Simulation summary

r²SCAN+rVV10 predicts that Co3 Rh1 Se8 in C2/m, no. 12 has a Co 3d PDOS at EF (states/eV/Co atom) of 0.70, a Rh 4d PDOS at EF (states/eV/Rh atom) of 0.53 and a Se 4p PDOS at EF (states/eV/Se atom) of 0.57. r²SCAN gives In2 La1 Pd1 in Cmcm, no. 63 a C_abs/V of a small sphere in water (400–700 nm) of 17 μm²/μm³ and a C_abs/V of a small sphere in water (700–1350 nm) of 5.3 μm²/μm³. r²SCAN gives ordered YIn2.5Ga0.5 in Pbam, no. 55 an elastic stiffness constant C11 of 99.2 GPa, an elastic stiffness constant C12 of 42.9 GPa, an elastic stiffness constant C13 of 43.9 GPa, an elastic stiffness constant C22 of 99.7 GPa, an elastic stiffness constant C23 of 41.3 GPa and an elastic stiffness constant C33 of 104 GPa. r²SCAN gives K1 O8 Pr1 S2 in P-1, no. 2 an elastic stiffness constant C24 of -8.8 GPa, an elastic stiffness constant C25 of -2.2 GPa, an elastic stiffness constant C26 of 6.8 GPa, an elastic stiffness constant C34 of -8.4 GPa, an elastic stiffness constant C35 of -4.3 GPa and an elastic stiffness constant C36 of -2.8 GPa. r²SCAN gives Ru-99 Mossbauer data on Fe1 Ru4 Ta5 in P4/mmm, no. 123 a ⟨δ⟩ relative to Ru metal of 0.00 mm/s. r²SCAN gives Rb2EuGaSi4O12 in C2/c a n(Ga 4s) per atom summed over filled states of 0.5, a barycentre of the filled part of the Ga 4s band referenced to the valence band edge Ev of -6.96 eV, a n(Ga 4p) per atom summed over filled states of 0.8, a barycentre of the filled part of the Ga 4p band referenced to the valence band edge Ev of -4.49 eV, a n(Si 3p) per atom summed over filled states of 0.9 and a barycentre of the filled part of the Si 3p band referenced to the valence band edge Ev of -4.80 eV. r²SCAN predicts that Ga2 Pt1 Ru1 in P4/mmm, no. 123 has an ωp of 5.57 eV, a Fermi velocity vF (rms) of 8.43 ×10⁵ m/s, a figure of merit ρ0λ of 13.9 ×10⁻¹⁶ Ω m², a minimum plasma energy ħω_p of 4.97 eV, a Drude plasma energy (maximum over directions) of 5.84 eV and a ρ × λ (best axis) of 12.0 ×10⁻¹⁶ Ω m². r²SCAN+rVV10 predicts that Nb1 Te4 Zr2 in C2/m, no. 12 has an ωp of 1.97 eV, a Fermi velocity vF (rms) of 3.25 ×10⁵ m/s, a figure of merit ρ0λ of 43.9 ×10⁻¹⁶ Ω m², a minimum plasma energy ħω_p of 1.32 eV, a Drude plasma energy (maximum over directions) of 2.30 eV and a ρ × λ (best axis) of 32.6 ×10⁻¹⁶ Ω m².